Simulation summary

Task: estimate the DFT (r2SCAN) result for Fe2AlO4 spinel.
Answer: volume per atom 10 Å3/atom

Task: estimate the hybrid DFT (HSE06) result for Cs2NaSbF6 (No. 129).
Answer: calculated minimum vertical gap between the valence and conduction bands 6.16 eV

Q: What does DFT (PBE) give for Sc2TiNi3Si3 (No. 38)?
A: The volumetric mass density is 5.15 g/cm³, the E_compound − E_competing phases is 52 meV/atom, the E_coh per atom is 5.43 eV/atom and the electronic density of states at the Fermi level N(EF) is 0.69 per eV per atom.

Q: What does r²SCAN+rVV10 give for Fe2NBr (No. 33)?
A: The calculated bandgap is 0.5 eV.